Computed values

Compound, Space group, Theory, Calculated bandgap energy [eV]
monoclinic AlTaSe3S, C2/m, HSE06+D3(BJ), 0.00
hexagonal MgNi6As3P, P-6m2, DFT-PBEsol, 0.00